amorphous In-Ga-Zn-O (In:Ga:Zn = 2:1:1), O atom (bonded to 3 In and 1 Zn; 3.89 Å from the defect) at an O vacancy with one H 2.9 Å away (charge -1; as H on metal; the missing O was bonded to 2 In, 1 Ga and 1 Zn; the metals nearest to the vacant site are Ga at 1.6 Å, In at 1.9 Å, Zn at 2.3 Å, In at 2.3 Å and Zn at 3.0 Å) by HSE06 on r2SCAN geometries (remark: such values missed their lab check; a learned potential made the glass; it may ionize in a larger cell; metals trap two of the electrons, and in HSE06 such forms are almost never as stable as charge +1) => quadrupole coupling C_Q of ¹⁷O -1.61 MHz
BN in F-43m, C on N's site, net spin 0 μB at charge +1 and 1 μB at charge 0 by HSE06 + one-dimensional multiphonon theory (remark: from an extrapolated curve; near or past the s-wave limit, so it only shows fast capture; such values missed their lab check badly, and real capture can be far faster) => direct multiphonon capture cross-section at 300 K (hole capture at charge 0) 2.2e-14 cm², direct multiphonon capture cross-section at 150 K (hole capture at charge 0) 3.1e-14 cm², direct multiphonon capture cross-section at 450 K (hole capture at charge 0) 1.8e-14 cm², direct multiphonon capture coefficient at 300 K (hole capture at charge 0) 2.6e-07 cm³/s, activation energy of the capture cross-section near 300 K (hole capture at charge 0) -0.01 eV
reaction MoHCp(CO)3* → MoH(CO)3* + (Cp)* on Mo(110) precovered with 9.1 CO per nm², surface cell area 1.75 nm² by harmonic transition-state theory on RPBE//rev-vdW-DF2 (remark: only an estimate, as no saddle converged; may be too fast, as any rise to the separated fragments isn't counted) => log10 of the forward rate constant in s⁻¹ (200 °C) -28.0, log10 of the forward rate constant in s⁻¹ (300 °C) -20.3, log10 of the forward rate constant in s⁻¹ (400 °C) -14.8, log10 of the reaction probability per collision from the gas (300 °C, if the layer doesn't block it) -36.5
clean p(2×2)-reconstructed Si(100) surface with asymmetric dimers, gain peak (mostly the umbrella of CH3 bonded to N) in the infrared difference spectrum (after less before, reacting groups only, field normal to the surface, 20 cm-1 line width) of the step HfCp(NMe2)3 → Hf(C5H5)(NMe2)2* + NMe2*, cell area 1.2 nm² by r2SCAN+rVV10 (remark: the product may have lower forms) => harmonic wavenumber 1406 cm-1
gas-phase ligand exchange TiCpCl3 + Al(CH3)3 → Ti(CH3)Cl3 + Al(CH3)2Cp by PW6B95-D3(BJ)//ωB97X-D3(BJ) (remark: not checked against measurements; a lower saddle may exist) => transition-state enthalpy at 298 K (relative to the separated reactants, singlet path, step 1 of 2) 132.8 kJ/mol
HfO<sub>2</sub> (amorphous, 6.7 surface OH per nm²), Si atom (bonded to 3 H and N) of intact adsorbed SiH3(NEt2), θ = 0.84 nm⁻² by r2SCAN ΔSCF on r2SCAN+rVV10 geometries (remark: not checked against measurements; one small patch, and a learned potential made the glass) => core-level Si 2p3/2 binding-energy shift (relative to Si bonded to 3 H and N in gaseous SiH3(NEt2)) -0.84 eV, initial-state part of the Si 2p3/2 shift (relative to Si bonded to 3 H and N in gaseous SiH3(NEt2)) 0.53 eV, final-state (screening) part of the Si 2p3/2 shift (relative to Si bonded to 3 H and N in gaseous SiH3(NEt2)) -1.37 eV
WO<sub>3</sub> with an amorphous structure, reaction W-O + NH3 → W-NH2 + H-O of one molecule with one W-O bond, at a representative 1.69 Å bond between W and O, attacked W bonded to 6 O, the O that leaves bonded to 1 W by rev-vdW-DF2 on r2SCAN+rVV10 geometries (remark: not checked against measurements; a learned potential made the glass; other bonds change too; its cells are open ones, with large voids; the search is unsure in glasses with a metal) => energy of the molecule beside the bond before it reacts (relative to the free gas and the empty glass) -1.21 eV
carbon-doped GaP (F-43m) with a dopant concentration of 7.7×10²⁰ atoms/cm³ (3.12% of the phosphorus replaced), neutral dopants in a periodic supercell, undoped r2SCAN lattice parameters, without SOC by HSE06 on r2SCAN geometries (remark: not checked against measurements) => Fermi level below the valence band edge (undoped host with as many holes in jellium) 0.223 eV